Calculated properties

r²SCAN gives Sc₄AsSb₂Bi (space group P2/m, monoclinic) a lattice parameter along the a axis of 7.119 Å, a b of 4.099 Å and a c-axis length of 7.143 Å.
r²SCAN predicts that Ge substituting for Al in ScAlTa2O8 (space group P2/m) (1 in 4) has a lattice parameter along the a axis of 4.649 Å, a b of 3.052 Å, a c-axis length of 9.387 Å, an average distance from the dopant site to its 6 nearest neighbors of 1.926 Å and a ΔV_atom/V_atom of 0.222 %.
GGA-PBEsol predicts that substitutional K on the Ba site (K_Ba) in Ba₂Zn₂SiSn (space group P6̄m2, hexagonal) (substitution level 1/8) has a lattice parameter along the a axis of 4.470 Å, a c-axis length of 9.801 Å, an average distance from the dopant site to its 12 nearest neighbors of 3.572 Å and a ΔV_atom/V_atom of 0.037 %.
r²SCAN predicts that substitutional Ti on the Zn site (Ti_Zn) in sphalerite ZnTe (substitution level 1/16) has a lattice parameter along the a axis of 6.138 Å, an average distance from the dopant site to its 4 nearest neighbors of 2.761 Å and a ΔV_atom/V_atom of 1.178 %.
r²SCAN predicts that Ba3Al5 (space group P63/mmc) has a lattice parameter along the a axis of 6.019 Å and a c-axis length of 14.94 Å.
r²SCAN gives Zn substituting for Cu (site 1 of 3) in Cu5In (space group Cmmm) (1 in 30) a lattice parameter along the a axis of 3.863 Å, a b of 10.42 Å, a c-axis length of 3.905 Å, an average distance from the dopant site to its 12 nearest neighbors of 2.708 Å and a ΔV_atom/V_atom of 0.607 %.
r²SCAN gives TaVPt₁₄ (space group P4/mmm, tetragonal) a lattice parameter along the a axis of 5.541 Å and a c-axis length of 7.932 Å.
r²SCAN predicts that Hf₁₅Te₁₁Br (space group Cm, monoclinic) has a lattice parameter along the a axis of 15.17 Å, a b of 11.25 Å and a c-axis length of 10.71 Å.
r²SCAN gives La₈As₃PSe₄ (space group R3̄m, rhombohedral) a lattice parameter along the a axis of 8.663 Å and a c-axis length of 21.37 Å.
r²SCAN gives substitutional Pd on the Ru site (Pd_Ru) in RuCo₂NiAl₄ (space group P4/mmm, tetragonal) (substitution level 1/4) a lattice parameter along the a axis of 5.754 Å, a c-axis length of 2.896 Å, an average distance from the dopant site to its 8 nearest neighbors of 2.559 Å and a ΔV_atom/V_atom of 0.094 %.
HSE gives wurtzite BeO a lattice parameter along the a axis of 2.686 Å and a c-axis length of 4.359 Å. Experiment gives it a = 2.7 Å (hP4).
r²SCAN+rVV10 predicts that substitutional P on the As site (P_As) in Sn₂As₂Te₅ (space group P3̄m1, trigonal) (dopant: P, 25%) has a lattice parameter along the a axis of 4.207 Å, a c-axis length of 17.25 Å, an average distance from the dopant site to its 6 nearest neighbors of 2.880 Å and a ΔV_atom/V_atom of -0.835 %.